Computed values

An O atom (of a hydroxyl; neighbours Zn at 2.03 Å (which has 5 O), In at 2.10 Å (5 O), Zn at 2.32 Å (6 O); H at 0.990 Å; 0.99 Å from the defect) at an O vacancy holding two H (charge +2; as one H on metal and a hydroxyl; the missing O was bonded to 3 In and 1 Ga; nearest metals Ga at 1.8 Å, In at 2.3 Å, In at 2.5 Å, In at 2.5 Å and Ga at 3.6 Å) in a-In–Ga–Zn–O with cation ratio In:Ga:Zn = 2:1:2 was studied in LAK ΔSCF on r2SCAN geometries (remark: a learned potential made the glass; without the cell's charged background, about 0.2 eV higher per unit of positive charge), where its oxygen 1s core-level binding energy minus its mean value in the film without defects equals 1.56 eV.
Within LAK ΔSCF on r2SCAN geometries, an O atom (neighbours In at 2.07 Å (which has 6 O), In at 2.09 Å (5 O), In at 2.11 Å (5 O); 2.71 Å from the defect) at interstitial H (charge -1; as H on metal; nearest metals In at 2.0 Å, In at 2.0 Å, In at 2.6 Å, In at 2.8 Å and In at 3.4 Å) in amorphous In2O3 (remark: not checked against measurements; a learned potential made the glass; usually not the lowest form at this charge; without the cell's charged background, about 0.2 eV higher per unit of positive charge) is found to have an oxygen 1s core-level binding energy minus its mean value in the film without defects of -0.88 eV.
Within HSE06 ΔSCF on r2SCAN+rVV10 geometries, an O atom (in a molecule with no bond to the surface; bonded to C; accepting 2 H bonds from O) of intact adsorbed MeCHO on a-SiO2 (4.1 OH/nm²) (at a coverage of 0.69/nm²) (remark: not checked against measurements; one small patch, and a learned potential made the glass; the surface is metastable, as it has a lower form; at best metastable, as a reacted form is lower; less sure, as electrons probably drifted into a level that the hole pulls down) is found to have a core-level O 1s binding-energy shift (relative to O bonded to C in gaseous MeCHO) of 0.59 eV.
Within LAK ΔSCF on r2SCAN geometries, an O atom (neighbours Ga at 1.99 Å (which has 5 O), In at 2.06 Å (4 O), In at 2.07 Å (5 O); 3.16 Å from the defect) at an O vacancy (charge 0; the missing O was bonded to 2 In, 1 Ga and 1 Zn; nearest metals Zn at 1.8 Å, In at 1.9 Å, In at 2.7 Å, Ga at 3.3 Å and Ga at 3.5 Å) in a-InGaZnO4 cooled at a rate of 270 × 10¹² K/s (remark: not checked against measurements; a learned potential made the glass; includes a lasting rearrangement of the glass) is found to have an oxygen 1s core-level binding energy minus its mean value in the film without defects of -0.08 eV.
An O atom (of a hydroxyl; neighbours In at 2.12 Å (which has 6 O), In at 2.25 Å (4 O), In at 2.43 Å (6 O); H at 0.969 Å; 0.97 Å from the defect) at interstitial H (charge -1; as a hydroxyl; nearest metals Ga at 2.7 Å, In at 2.7 Å, In at 2.8 Å, In at 2.9 Å and In at 3.1 Å) in a-In–Ga–Zn–O with cation ratio In:Ga:Zn = 2:2:1 was studied in HSE06 ΔSCF on r2SCAN geometries (remark: a learned potential made the glass; metals trap two of the electrons, and in HSE06 such forms are almost never as stable as charge +1; without the cell's charged background, about 0.2 eV higher per unit of positive charge), where its oxygen 1s core-level binding energy minus its mean value in the film without defects equals 0.69 eV.
Interstitial Rh in monoclinic HfO2 [P21/c] (charge +1, atom: O with 1 Rh at 2.04 Å and 3 Hf at 2.10 to 2.21 Å, 2.0 Å from the defect) was studied in r2SCAN ΔSCF (remark: such values missed their lab check), where its O 1s binding energy shift with respect to the corresponding site in the pristine bulk equals 0.77 eV, its O 1s binding energy minus its site-averaged value in the defect-free lattice equals 0.53 eV, its O 1s initial-state CLS vs. the equivalent site in defect-free bulk equals 0.98 eV and its final-state contribution to the O 1s core-level shift relative to the same site in the perfect crystal equals -0.21 eV.
An O atom (neighbours Ga at 1.88 Å (which has 5 O), Zn at 1.90 Å (3 O), In at 2.22 Å (6 O), In at 2.51 Å (6 O); 3.14 Å from the defect) at an O vacancy holding one H (charge +1; as H on metal; the missing O was bonded to 1 Ga and 2 Zn; nearest metals Ga at 1.8 Å, Zn at 2.0 Å, Zn at 2.3 Å, Zn at 2.9 Å and Zn at 3.2 Å) in a-In–Ga–Zn–O with cation ratio In:Ga:Zn = 5:1:3 was studied in LAK ΔSCF on r2SCAN geometries (remark: not checked against measurements; a learned potential made the glass; without the cell's charged background, about 0.2 eV higher per unit of positive charge), where its oxygen 1s core-level binding energy minus its mean value in the film without defects equals 0.44 eV.
Within r2SCAN ΔSCF on HSE06 geometries, an O atom (bonded to 4 Hf at 2.17 to 2.25 Å; 4.8 Å into the amorphous HfO2 from the interface) in a stack of (110) GaAs capped with HfO2 (remark: atoms' shifts narrowly missed their lab check; one small model of the interface) is found to have an O 1s core-level shift with respect to the mean binding energy in the a-HfO2 interior of 0.12 eV.
Within HSE06 ΔSCF on r2SCAN geometries, an O atom (neighbours Zn at 2.00 Å (which has 4 O), In at 2.09 Å (5 O), In at 2.20 Å (5 O), In at 2.45 Å (6 O); 2.23 Å from the defect) at an O vacancy (charge +2; the missing O was bonded to 2 In, 1 Ga and 1 Zn; nearest metals Zn at 2.0 Å, In at 2.3 Å, In at 2.4 Å, Ga at 2.5 Å and Ga at 2.7 Å) in a-In–Ga–Zn–O with cation ratio In:Ga:Zn = 4:2:3 (remark: not checked against measurements; a learned potential made the glass; without the cell's charged background, about 0.2 eV higher per unit of positive charge) is found to have an oxygen 1s core-level binding energy minus its mean value in the film without defects of 0.16 eV.
An O atom (bonded to 2 Si at 1.61 to 1.68 Å with an angle of 131°; 3.1 Å from the defect's centre; 1.5 Å into the amorphous SiO2 from the interface) at a Si dangling bond (backed by three Si, a centre of the Pb family) (charge -1; 0.7 Å into the Si from the interface) in a stack of SiO2 on Si(001) (model 3) was studied in r2SCAN ΔSCF on HSE06 geometries (remark: atoms' shifts narrowly missed their lab check; one small model of the interface), where its EB − ⟨EB⟩ for O 1s (average taken inside the amorphous SiO2 without the defect) equals -1.52 eV.
Within RPBE ΔSCF on r2SCAN+rVV10 geometries, an O atom (bonded to H and C, and to Ru of the surface; donating an H bond to O) of intact adsorbed iPrOH on Ru(0001)-(2×2) with 0.25 ML of O in hcp sites (at a coverage of 0.99/nm²) (remark: not checked against measurements) is found to have a core-level O 1s binding-energy shift (relative to O bonded to H and C in gaseous iPrOH, after adding the adsorbate-free surface's work function) of -0.48 eV.
An O atom (of a hydroxyl; neighbours Zn at 1.98 Å (which has 4 O), Zn at 2.15 Å (5 O), In at 2.30 Å (5 O); H at 0.968 Å; 0.97 Å from the defect) at interstitial H (charge -1; as a hydroxyl; nearest metals Zn at 2.3 Å, Zn at 2.5 Å, In at 2.7 Å, In at 2.9 Å and In at 2.9 Å) in amorphous In-Zn oxide (In:Zn = 2:1) was studied in r2SCAN ΔSCF (remark: a learned potential made the glass; it may ionize in a larger cell; metals trap two of the electrons, and in HSE06 such forms are almost never as stable as charge +1; includes a lasting rearrangement of the glass; without the cell's charged background, about 0.2 eV higher per unit of positive charge), where its oxygen 1s core-level binding energy minus its mean value in the film without defects equals 1.29 eV.